HSE06 with spin–orbit coupling run on ferrielectric copper indium phosphorus sulfide, holes in the valence band finished: S (300 K, doping 1e+18 cm⁻³) = 690 uV/K, S (300 K, doping 1e+19 cm⁻³) = 492 uV/K, S (300 K, doping 1e+20 cm⁻³) = 297 uV/K, S (300 K, doping 1e+21 cm⁻³) = 121 uV/K
DFT-r2SCAN run on CoNiSi (Pnma) finished: vibrational free energy at 50 K = 46 meV atom⁻¹, vibrational free energy at 100 K = 45 meV atom⁻¹, vibrational free energy at 200 K = 34 meV atom⁻¹, vibrational free energy at 298 K = 13 meV atom⁻¹, vibrational free energy at 600 K = -90 meV atom⁻¹, vibrational free energy at 1000 K = -284 meV atom⁻¹
r2SCAN with spin–orbit coupling run on Sr2ZnHfS5 (Cmc21, orthorhombic) finished: intrinsic S at 900 K = -435 uV/K
DFT-r2SCAN run on SrPd4O8 (R-3m, rhombohedral), evaluated at temperature T = 300 K finished: 50% thermal conductivity accumulation frequency at 100 nm grain size = 107 1/cm, 90% thermal conductivity accumulation frequency at 100 nm grain size = 277 1/cm
r2SCAN with spin–orbit coupling run on Ba4Nb2O9 (P63/m, hexagonal), electron transport finished: S (600 K, doping 1e+18 cm⁻³) = -694 uV/K, S (600 K, doping 1e+19 cm⁻³) = -496 uV/K, S (600 K, doping 1e+20 cm⁻³) = -299 uV/K, S (600 K, doping 1e+21 cm⁻³) = -118 uV/K
r2SCAN with spin–orbit coupling run on CsLaCdTe3 (Cmcm, orthorhombic) finished: σ/τ at zero doping and T = 900 K = 3.8e-05 ×10¹⁸ per Ω m s
r2SCAN with spin–orbit coupling run on yttrium oxide nitrate (Pcca, orthorhombic), electron transport (remark: The electrons are so heavy that they may hop rather than move in bands, which the calculation assumes) finished: S (900 K, doping 1e+18 cm⁻³) = -853 uV/K, S (900 K, doping 1e+19 cm⁻³) = -654 uV/K, S (900 K, doping 1e+20 cm⁻³) = -456 uV/K, S (900 K, doping 1e+21 cm⁻³) = -256 uV/K
r2SCAN and HSE06 run on K2Cu(CO3)2 (Fdd2, orthorhombic) finished: static k value = 5